Simulation summary

SrAgZn2 (R3m) by DFT (r2SCAN) -> bulk modulus 46 GPa
TiPdIn2 (P4/mmm) by DFT (r2SCAN) -> bulk modulus 109 GPa
KNaGeO3 (Pna2_1) by DFT (r2SCAN) -> bulk modulus 50 GPa
Y2TaRu5Si2 (P4/mbm) by DFT (r2SCAN) -> bulk modulus 201 GPa
Ba3Bi (P2_1/m) by r2SCAN+rVV10 -> bulk modulus 15 GPa
SrLaNi2Ge4 (Amm2) by DFT (r2SCAN) -> bulk modulus 89 GPa
ZrPdPt2 (P4/mmm) by DFT (r2SCAN) -> bulk modulus 223 GPa
BaMgP (P4/nmm) by r2SCAN+rVV10 -> bulk modulus 31 GPa
ZrAlSb2 (Amm2) by DFT (r2SCAN) -> bulk modulus 82 GPa
alpha-Ce(SO4)2·4H2O by r2SCAN+rVV10 -> bulk modulus 56 GPa
NiIrF6 (P-31c) by r2SCAN+U -> bulk modulus 62 GPa
MgSO3·6H2O (R3) by r2SCAN+rVV10 -> bulk modulus 36 GPa